Q: What does r²SCAN give for orthorhombic Al₄Au₂Ca₂PdPt [Amm2]?
A: The E_form is -0.82 eV/atom.

Q: What does GGA-PBEsol give for a (110) slab of Pd₂Pt₃ (about 8 Å thick ({100} on the underlying cubic axes), with Ni for the outermost Pd)?
A: The E_vac − EF is 5.47 eV.

Task: estimate the r²SCAN+D3(BJ) result for a two-dimensional (2D) nanosheet of HfSe₄Te.
Answer: ionization potential (IP) 5.79 eV

Q: What does r²SCAN+SOC give for tetragonal CuInPt₂ [I4/mmm]?
A: The V/N is 15.4 Å^3/atom.

Task: estimate the HSE12s result for a (1 1 0)-oriented surface of tetragonal HfIn₃Sc₂ [P4/mmm] (4.5 Å film).
Answer: electronic density of states near the Fermi level (within about 0.2 eV) 0.890 states/eV per atom

Q: What does PET-OMat-S (machine-learned potential) give for the neutral point defect Va_Y (site 2 of 3) in monoclinic Sb₆Y₅Zr [C2/m] (36-atom cell, from the pure elements)?
A: The E_f is 3.28 eV.

Task: estimate the r²SCAN result for Cd substituting for Mg in Ca2MgCu2 [P-3m1] (1 in 6).
Answer: a-axis length 4.360 Å, c-axis lattice parameter 8.031 Å, average nearest-neighbor distance at the 6-coordinate dopant site 2.598 Å and lattice volume change on a per-atom basis -0.009 %

Task: estimate the r²SCAN+D3(BJ) result for the point defect Pb_Ti in orthorhombic MoSe₈Ti₂W [Imm2] (1 in 4).
Answer: electronic density of states near the Fermi level (within about 0.4 eV) 0.338 states/eV per atom

Q: What does r²SCAN give for the point defect H_N (site 1 of 5) in rhombohedral Hf₂N₅TiV₂ [R3m] (1 in 20)?
A: The electronic density of states near the Fermi level (within about 0.4 eV) is 0.520 states/eV per atom, the spin polarization around the Fermi energy is 45.16 % and the largest on-site spin moment is 1.755 Bohr magnetons.

Q: What does r²SCAN give for the point defect Al_Si (6-fold site) in rhombohedral Ni₃Si₄ [R3̄m] (1 in 16)?
A: The a-axis length is 3.616 Å, the c-axis lattice parameter is 23.80 Å, the average nearest-neighbor distance at the 6-coordinate dopant site is 2.492 Å and the lattice volume change on a per-atom basis is 0.550 %.

Q: What does SevenNet-0 (machine-learned potential) give for a neutral Si vacancy (site 2 of 3) in Ca2Ni3ZnSi4 [P-4m2] (30-atom cell, from the pure elements)?
A: The E_f is 1.74 eV.

Q: What does vdW-DF-cx give for Li substituting for Zn in ZnMn3O7 [R-3] (1 in 4) (remark: not the ground state; doubtful: it includes the strain energy of another functional's geometry)?
A: The energy of substitution is -0.21 eV.

Q: What does MS2 give for the point defect La_Sr in rhombohedral Pt₃SnSr₂ [R3̄m] (1 in 8)?
A: The electronic density of states near the Fermi level (within about 0.4 eV) is 0.468 states/eV per atom.

Q: What does PET-OMAD-S (machine-learned potential) give for Bi substituting for Ge (next to 2 Ge, 5 Hf and 4 Mo) in Hf5Mo5Ge6 [P321] (1 in 12)?
A: The energy of substitution is 2.47 eV.

Q: What does r²SCAN+SOC give for a (112̄0)-oriented surface of trigonal CaCu₂Ge₂Sc [P3̄m1] (6.3 Å film)?
A: The E_vac − EF is 4.13 eV.

Task: estimate the PBEsol+DMFT result for the point defect Ni_Zn in hexagonal CZn [P6₃/mmc] (6.25% Ni).
Answer: highest long-lived on-site d-electron moment in the paramagnetic (PM) phase 0.016 Bohr magnetons and maximum equal-time d-shell moment 0.789 Bohr magnetons

Task: estimate the PET-OMAD-S (machine-learned potential) result for a neutral Pd vacancy (4-fold site) in La2Pd3AgP4 [P-4m2] (40-atom cell, from the pure elements).
Answer: E_f 1.30 eV

Q: What does DFT-LDA give for a (0001) slab of Hf₂Se (about 12 Å thick, with Sn for the outermost Hf)?
A: The electronic density of states near the Fermi level (within about 0.2 eV) is 0.451 states/eV per atom.

Task: estimate the r²SCAN result for a (1 1 0)-oriented surface of tetragonal AlBi₂In [I4̄2d] (9.3 Å film).
Answer: average nearest-neighbour interatomic distance 2.793 Å, film thickness (nucleus to nucleus) 7.745 Å and shortest interatomic distance 2.734 Å

Task: estimate the r²SCAN result for the neutral point defect Va_Pd (next to 12 Pd) in cubic Pd₇Ru [Fm3̄m] (32-atom cell, Ru-rich).
Answer: E_f 1.21 eV

Q: What does HSE give for Zn substituting for Cd in FrCdCl3 [Pm-3m] (1 in 8)?
A: The calculated largest Eg near the Fermi energy is 3.069 eV and the calculated highest occupied to lowest unoccupied eigenvalue gap is 3.069 eV.

Task: estimate the r²SCAN+rVV10 result for ScGa11Ge6O30 [P1] (remark: doubtful: it includes the strain energy of another functional's geometry).
Answer: E_form -2.09 eV/atom

Task: estimate the HSE result for a (1 0 0)-oriented surface of orthorhombic Mo₆Ti [Fmmm] (4.7 Å film).
Answer: E_vac − EF 3.76 eV

Q: What does r²SCAN give for a (0 0 1)-oriented surface of orthorhombic GeTi [Cmcm] (5.5 Å film)?
A: The average nearest-neighbour interatomic distance is 2.544 Å, the film thickness (nucleus to nucleus) is 4.049 Å and the shortest interatomic distance is 2.525 Å.